compound & method & remark & result \\
\hline
single Ti atom adsorbed at the B step edge (triangular microfacet) of Au(111) & transition-state theory on r2SCAN+rVV10 & this method missed its lab check on barriers; a lower site may have been missed; the adatom is metastable, as it's lower once it enters or rearranges the surface; only a scale, as the barrier is under 3 kT & rate constant k(400 °C) per path for terrace hops 2.7e+11 s⁻¹ \\
a single Ag adatom at a B step (with a triangular microfacet) of Ir(111) & transition-state theory on RPBE with r2SCAN+rVV10's prefactor & the same calculation in r2SCAN+rVV10 missed its lab check on barriers & rate constant k(25 °C) per path for terrace hops 4.5e+10 s⁻¹ \\
single Pd atom adsorbed at the B step edge (triangular microfacet) of Ag(111) & transition-state theory on r2SCAN+rVV10 & this method missed its lab check on barriers; only a scale, as the barrier is under 3 kT & rate constant k(25 °C) per path for terrace hops 3.7e+11 s⁻¹; rate constant k(100 °C) per path for terrace hops 5.1e+11 s⁻¹; rate constant k(250 °C) per path for terrace hops 7.5e+11 s⁻¹; rate constant k(400 °C) per path for terrace hops 9.2e+11 s⁻¹ \\